Computed values

Within rSCAN, Mo4Ir2PtAg (Pmm2) (remark: doubtful: it includes the strain energy of another functional's geometry) is found to have an enthalpy of formation of -0.1 eV atom⁻¹.